compound & space group & case & method & remark & result \\
\hline
yttrium adatom on the Si termination of CrB-type YSi(110) & - & ideal surface with the energetically preferred termination & RPBE & the same calculation in r2SCAN missed its lab check on pure metals' adatoms; uses lower magnetic states in which it wasn't relaxed; this ideal face wouldn't be stable in equilibrium & migration energy barrier in the [001] direction 1.03 eV; hopping barrier across [001] 1.22 eV \\
the Hf vacancy on Al/Hf-terminated CrB-type HfAl(111) & - & ideal cut, lowest-energy termination & RPBE & the same calculation in r2SCAN missed its lab check on pure metals' adatoms; its lowest form is Al vacancy plus Al on Hf's site & migration energy barrier in the [10$\bar{1}$] direction 1.63 eV; diffusion activation energy Q = E$_f$ + E$_m$ along [10$\bar{1}$], stoichiometric crystal at 300 °C 2.38 eV; energy barrier for migration parallel to [10$\bar{1}$] from the lowest metastable minimum on the path 1.48 eV \\
RuAl & Pm$\bar{3}$m & vacancy-mediated migration of Ni, substitutional on the Al site, paired with V_Al & PBEsol on r²SCAN geometries & not checked against measurements; a lower, disordered structure isn't counted; an upper bound; activation energies built on it missed their lab check & 3D migration barrier 3.34 eV; peak energy of the highest impurity–vacancy exchange step, measured from the most strongly bound impurity–vacancy pair 1.67 eV \\
rhombohedral perovskite LaAlO$_3$ & - & Cu$_\text{i}$ diffusion, path: the lowest for long-range travel, charge +2 & GGA-PBEsol & not checked against measurements & migration barrier 1.90 eV \\
diffusion of the Si vacancy in bulk NiSi2 & - & - & r2SCAN meta-GGA & this method missed its lab check & migration energy 1.38 eV \\
diffusion of the Co self-interstitial in bulk CoSi2 & - & - & rev-vdW-DF2 & the same calculation in r2SCAN missed its lab check & migration energy 2.42 eV \\
NbN & P-6m2 & Mo migration by the interstitial mechanism & HSE06 on r²SCAN geometries & not checked against measurements; a hybrid on so coarse a k-mesh is unreliable in a metal & activation energy for migration in the [001] direction 1.86 eV \\
isolated surface vacancy on fcc-Cu(331) & - & surface reconstruction not considered & RPBE & the same calculation in r2SCAN missed its lab check on pure metals' adatoms & migration energy barrier in the [$\bar{1}$10] direction 0.53 eV; activation energy for diffusion parallel to [$\bar{1}$10] (sum of formation and migration energies) 0.77 eV; hopping barrier across [$\bar{1}$10] 1.11 eV; E$_a$ (E$_f$ + E$_m$) for diffusion across [$\bar{1}$10] 1.36 eV \\
Ta$_4$N$_3$ & I4/mmm & Ni$_\text{i}$ diffusion, ordered phase of the alloy & r2SCAN meta-GGA & not checked against measurements; a lower path may be missing & migration barrier within the (001) plane 4.04 eV; upper bound on the 3D migration barrier 4.30 eV; dissolution energy of Ni at the rate-limiting saddle point (reference: bulk nickel) 6.47 eV \\
face-centered cubic Ir & - & Ir-vacancy-assisted migration of Ir-site Ta, path: the lowest for long-range travel & RPBE & - & migration barrier 2.45 eV \\
diffusion of the interstitial Al along the Σ3 (112)[1-10] symmetric tilt grain boundary in rock-salt TiN & - & - & r2SCAN meta-GGA & not checked against measurements & energy barrier to migration along [1$\bar{1}$0] 2.38 eV \\
Re & P6$_3$/mmc & vacancy-mediated migration of Ta, substitutional on the Re site, paired with V_Re & PBEsol on r²SCAN geometries & not checked against measurements & migration barrier within the (001) plane 1.78 eV; upper bound on the 3D migration barrier 1.89 eV; peak energy of the highest impurity–vacancy exchange step, measured from the most strongly bound impurity–vacancy pair 0.56 eV; solute–vacancy binding enthalpy at 0 K (positive when the pair is bound) 0.29 eV \\
Ta & Im$\bar{3}$m & Ru$_\text{i}$ diffusion & optB86b-vdW on r²SCAN geometries & not checked against measurements; a lower path may be missing; activation energies built on it missed their lab check & 3D migration barrier 0.23 eV \\
diffusion of the Al self-interstitial in bulk L12 Al3Sc & - & - & GGA-PBEsol & not checked against measurements & migration energy 0.04 eV \\
sinoite (Si$_2$N$_2$O) & - & Sn$_\text{i}$ diffusion, path: the lowest for long-range travel along one line, charge 0 & GGA-PBEsol & not checked against measurements & migration barrier 1.08 eV; volume of migration, defined as +∂E$_m$/∂p 11.7 Å³; strain derivative of the migration barrier for biaxial strain in the (001) plane (tensile positive) -134 meV/%; dE_m/dε (uniaxial stress ∥ [100], tensile ε > 0) 38 meV/% \\
IrAl & Pm-3m & Ir-Al divacancy & GGA-PBEsol & the same calculation in r2SCAN missed its lab check on diffusion in compounds; a lower path may exist & migration barrier 2.68 eV; migration barrier relative to the lowest metastable state along the path 2.41 eV \\
Ta2N & P-31m & Ni migration by the interstitial mechanism & HSE06 on r²SCAN geometries & not checked against measurements; a hybrid on so coarse a k-mesh is unreliable in a metal & migration barrier within the (001) plane 2.10 eV \\
diamond-cubic Ge & - & interstitial vanadium diffusion, path: the lowest for long-range travel, charge +2 & r2SCAN meta-GGA & - & migration barrier 1.00 eV \\
TiB$_2$ & P6/mmm & vacancy-mediated migration of Cu, substitutional on the Ti site, paired with V_Ti & optB86b-vdW on r²SCAN geometries & not checked against measurements; an upper bound; activation energies built on it missed their lab check & migration barrier within the (001) plane 4.70 eV; upper bound on the 3D migration barrier 8.56 eV; peak energy of the highest impurity–vacancy exchange step, measured from the most strongly bound impurity–vacancy pair 0.65 eV \\
Al adatom on Al/Cu-terminated θ-CuAl2(101) & - & terminating atoms displaced, lowest energy found at the periodicity of the truncated bulk & r2SCAN meta-GGA & this method missed its lab check on pure metals' adatoms; this form of the face wouldn't be stable in equilibrium; the path runs obliquely to this direction & migration energy barrier in the [$\bar{1}$$\bar{1}$1] direction 0.69 eV; diffusion activation energy Q = E$_f$ + E$_m$ along [$\bar{1}$$\bar{1}$1], stoichiometric crystal at 300 °C 1.31 eV; hopping barrier across [$\bar{1}$$\bar{1}$1] 0.69 eV; Arrhenius activation energy for diffusion (formation + migration) at right angles to [$\bar{1}$$\bar{1}$1], stoichiometric material at 300 °C 1.31 eV \\
OsAl & Pm$\bar{3}$m & Al–vacancy pair on the Os sublattice & RPBE & the same calculation in r2SCAN missed its lab check on diffusion in compounds; uses lower magnetic states in which it wasn't relaxed & migration barrier 2.64 eV; activation energy for diffusion (formation + migration), stoichiometric crystal at 300 °C 4.84 eV; migration barrier relative to the lowest metastable state along the path 2.51 eV \\
W adatom on W(310) (bcc) & - & surface reconstruction not considered & GGA-PBEsol & the same calculation in r2SCAN missed its lab check & migration energy barrier in the [001] direction 2.10 eV; activation energy for diffusion parallel to [001] (sum of formation and migration energies) 2.43 eV; hopping barrier across [001] 2.91 eV; E$_a$ (E$_f$ + E$_m$) for diffusion across [001] 3.23 eV \\
the Si adatom on Si-terminated MnP-type RhSi(001) & - & ideal cut, lowest-energy termination & GGA-PBEsol & the same calculation in r2SCAN missed its lab check on pure metals' adatoms; its lowest form is Si vacancy plus 2 × Si adatom; a lower path may exist; a lower form of the defect may exist; this ideal face wouldn't be stable in equilibrium & hopping barrier across [010] 1.13 eV; transition state energy E$_{TS}$ across [010] with the unreconstructed defect as the energy zero 1.05 eV \\
Rh & Fm$\bar{3}$m & Rh-vacancy-assisted migration of Rh-site Ge, path: the lowest for long-range travel & GGA-PBEsol & - & migration barrier 1.63 eV \\